Simulation summary

monoclinic AgCuGa2O4 (space group #10) was studied in hybrid DFT (HSE06) (remark: doubtful: it includes the strain energy of another functional's geometry), where its mixing enthalpy with respect to R-3m CuGaO2 and R-3m AgGaO2 equals 13.80 meV per atom.